Simulation summary

r2SCAN on HSE06 geometries predicts that C_i-C_Si in 4H-SiC (4H polytype, charge +1, spin 1/2, on the quasi-cubic site of Si, about Cs symmetry, nucleus: C with 3 C at 1.40 to 1.52 Å, part of the defect and with the most spin) (remark: in a test radical the isotropic part was over 25% off the all-electron value) has a ¹³C isotropic hyperfine parameter a_iso of 163 MHz and an anisotropic ¹³C HFC A_aniso (A∥ = A_iso + 2A_aniso) of 67.5 MHz.

r2SCAN on HSE06 geometries predicts that Al on C's site next to Mg on C's site in C in Fd-3m (charge +1, spin 1, about C3v symmetry, nucleus: C with 4 C at 1.51 to 1.55 Å, 1.51 Å from the atom with the most spin, mean of 6 alike) (remark: in a test radical the isotropic part was over 25% off the all-electron value) has a ¹³C isotropic hyperfine parameter a_iso of -4.66 MHz and an anisotropic ¹³C HFC A_aniso (A∥ = A_iso + 2A_aniso) of 1.58 MHz.